First-principles data

Formula  Space group  Theory  V/N [Å³ per atom]
Cu3MgSi4O12  P-1  r²SCAN+U  11